H at the asymmetric 52.2° grain boundary (3 -4 0)/(2 -11 10) (Σ75) in fcc Cu, lowest arrangement found, 8.34 solute atoms per nm² by RPBE (remark: not checked against measurements; a lower structure may exist) => average segregation energy per solute atom, referenced to the solute's most stable site in bulk Cu (negative = bound) -0.23 eV